Simulation summary

| compound | symmetry | functional | result |
|---|---|---|---|
| As2Cr3O2Pb2 | I-4m2, No. 119 | HSE | DOS near E_F (about ±0.2 eV) 0.266 states/eV per atom; spin polarisation in the vicinity of the Fermi level 36.95 %; max. atomic spin moment m_s 3.698 μ_B |
| CoTa5W4 | P4/mmm, No. 123 | N12 | ΔH_f -0.08 eV atom⁻¹ |